| formula | space group | case | theory | remark | result | lab value |
|---|---|---|---|---|---|---|
| ZrFePb2O6 | Fm-3m | - | GGA-PBEsol | doubtful | formation energy -1.88 eV/atom | - |
| tetragonal Sr4CaHg | P4/mmm | - | r²SCAN | - | volume 45.4 Å³/atom | - |
| A15 V3Au | Pm-3n | [110] axis strained uniaxially by -1% | r²SCAN | - | density 10.25 g/cm³; mean distance to the nearest neighbour 2.487 Å; shortest distance from V to its first shell of neighbours 2.413 Å; longest distance from V to its first shell of neighbours 2.985 Å; mean transverse strain 0.356 % | - |
| 1T-HfTe2 | P-3m1 | biaxial ε_∥ = -1.2%, (0001) plane | r²SCAN+D3(BJ) | - | density of states within about 0.2 eV of the Fermi level 0.203 states/eV per atom; mean Fermi velocity 4.231 10⁵ m/s; energy relative to the unstrained cell 2.605 meV/atom; mean in-plane stress, positive in tension -1.184 GPa | - |
| LuWF6 | Fm-3m | - | optB88-vdW | - | Poisson's ratio (Hill average) 0.375 | - |
| trigonal Nb4CoPtAl6 | P-3m1 | - | r²SCAN | - | volume 15.1 Å³/atom | - |
| hexagonal MnB2 | P6/mmm | - | PBEsol+DMFT | - | largest lasting moment of a d shell in the paramagnet 1.549 μB; largest instantaneous moment of a d shell 2.320 μB | - |
| tetragonal Hf2Pd2GaBi | P-4m2 | - | vdW-DF3-opt1 | - | calculated smallest direct gap 0.235 eV | - |
| Ag4AlGa3S8 | C2 | - | GGA-PBEsol | - | formation energy -0.58 eV/atom | - |
| monoclinic Bi2S3 | P21/m | keeping the Bi2Se3 lattice | PBEsol0 | - | calculated smallest direct gap 2.530 eV; median energy of the optical transitions 4.723 eV | Bi2S3 (Pnma): smallest direct gap 1.7 eV (electrodeposited film) |
| orthorhombic Cs3NbO4 | Imm2 | biaxial ε_∥ = +1.5%, (001) plane | vdW-DF | - | energy relative to the unstrained cell 1.574 meV/atom; mean in-plane stress, positive in tension 0.583 GPa | - |
| Sc8Te3Se9 | C2 | +3% biaxial strain in the (010) plane | MACE-MPA-0 (machine-learned potential) | - | volume 27.1 Å³/atom | - |